Computed values

[r2SCAN+rVV10] Ge(110) covered by 1 ML H (one per top Ge atom), etch step (*Ge)(*GeH)2GeI + I(g) → (*GeH)2GeI2 + *Ge• (I• breaking the Ge-Ge back bond), A = 1.36 nm² per surface cell: length of the new Ge-I bond in the product = 2.57 Å